Mg<sub>4</sub>NiCu<sub>2</sub> in R-3m, no. 166 / LDA / near-Fermi-level density of states (DOS, window half-width ≈ 0.4 eV) 0.373 states/eV per atom
Sr<sub>6</sub>IrRh in Amm2, no. 38, neutral interstitial carbon, 24-atom host supercell / mTASK / near-Fermi-level density of states (DOS, window half-width ≈ 0.4 eV) 0.574 states/eV per atom
MgFe<sub>4</sub>Sn<sub>6</sub> in I-42m, no. 121 / r2SCAN / ΔH<sub>f</sub> 0.15 eV atom⁻¹
Ga<sub>3</sub>BN<sub>2</sub>P<sub>2</sub> in P3m1, no. 156 / PBEsol / cell volume per atom 13.5 Å³/atom
Cs<sub>3</sub>As in P6<sub>3</sub>cm, no. 185 / LDA (remark: doubtful: it includes the strain energy of another functional's geometry) / ΔH<sub>f</sub> -0.36 eV atom⁻¹
Hf<sub>2</sub>CSb in R-3m, no. 166, germanium substitutional on antimony, 1 out of 7 / PET-MAD-S 1.6 (machine-learned potential) / energy of substitution 0.06 eV
sphalerite ZnSe, rhodium substitutional on zinc, 1 out of 16 / LDA / net magnetic moment of the simulation cell (spin only) 2.999 μB / largest single-site spin moment (m<sub>max</sub>) 1.548 μB
AuBi in Fm-3m, no. 225, (110) surface, thickness t = 6.2 Å / v2-sregTM (remark: doubtful) / near-Fermi-level density of states (DOS, window half-width ≈ 0.2 eV) 0.408 states/eV per atom
ScFe<sub>2</sub>CP in Cmcm, no. 63, titanium substitutional on scandium, 1 out of 6 / PBEsol / near-Fermi-level density of states (DOS, window half-width ≈ 0.4 eV) 0.596 states/eV per atom
VNi in Pnma, no. 62, niobium substitutional on vanadium (10-fold site), 1 out of 16 / PBEsol / near-Fermi-level density of states (DOS, window half-width ≈ 0.4 eV) 1.026 states/eV per atom
In6N3PAs2 in P31m, (10-10) surface, 11.5 Å film / r2SCAN+D4 / surface energy per unit area 0.30 J m⁻²
La<sub>2</sub>YScO<sub>6</sub> in P2<sub>1</sub>/c, no. 14 / PBEsol / incompressibility 156 GPa